ThInH (space group No. 63)
functional: r2SCAN
volume: 20 Å³/atom

MgRh2Cu (space group No. 123)
functional: r2SCAN
volume: 14 Å³/atom

SrAgBr2Cl (space group No. 11)
functional: r2SCAN+rVV10
volume: 28 Å³/atom

YCo2In5 (space group No. 71)
functional: r2SCAN
volume: 21 Å³/atom

AgCu2SiSe4 (space group No. 121)
functional: r2SCAN
volume: 22 Å³/atom

Rb2MgMnCl6 (space group No. 166)
functional: r2SCAN+U+rVV10
volume: 26 Å³/atom

La4MgIn3 (space group No. 139)
functional: r2SCAN
volume: 31 Å³/atom

HgTcO4F (space group No. 12)
functional: r2SCAN+rVV10
volume: 18 Å³/atom

Rb2NaCaCl5 (space group No. 63)
functional: r2SCAN+rVV10
volume: 28 Å³/atom

Sr2AlMoO6 (space group No. 139)
functional: r2SCAN+U
volume: 12 Å³/atom

Sr3Rh4Sb4 (space group I-43m)
functional: r2SCAN
volume: 24 Å³/atom

Sn5GeSe6 (space group No. 12)
functional: r2SCAN+rVV10
volume: 26 Å³/atom

TiNbB4 (space group No. 71)
functional: r2SCAN
volume: 9 Å³/atom

AuGaI4 (space group No. 82)
functional: r2SCAN+rVV10
volume: 37 Å³/atom

YCo2Rh2B4 (space group P42mc)
functional: r2SCAN
volume: 11 Å³/atom

In2PaNbO8 (space group No. 65)
functional: r2SCAN
volume: 13 Å³/atom

InV2O6 (space group No. 5)
functional: r2SCAN+U
volume: 11 Å³/atom

HfPdPtAu (space group No. 119)
functional: r2SCAN
volume: 17 Å³/atom

Mg6AgGa3 (space group No. 11)
functional: r2SCAN
volume: 19 Å³/atom

A15 Cr3Ge
functional: r2SCAN
volume: 13 Å³/atom

Y4Si7 (space group No. 25)
functional: r2SCAN
volume: 20 Å³/atom

KNaPtH6 (space group No. 149)
functional: r2SCAN
volume: 14 Å³/atom

Cs2Zn3AcF12 (space group R-3m)
functional: r2SCAN
volume: 16 Å³/atom

LaAg2As2 (space group No. 139)
functional: r2SCAN
volume: 22 Å³/atom